DFT results

[r2SCAN] hexagonal Ca1 Mg14 Y1 (space group P-6m2): resistivity times mean free path along worst axis = 28.7 ×10⁻¹⁶ Ω m²
[r2SCAN+rVV10] monoclinic S2 Sb1 Te3 Y6 (space group C2/m): resistivity times mean free path along worst axis = 55.8 ×10⁻¹⁶ Ω m²
[r2SCAN] tetragonal Gd1 Rh2 Si2 (space group I4/mmm): resistivity times mean free path along worst axis = 31.9 ×10⁻¹⁶ Ω m²
[r2SCAN] orthorhombic Ir1 Nb2 Ti1 (space group Ama2): resistivity times mean free path along worst axis = 13.8 ×10⁻¹⁶ Ω m²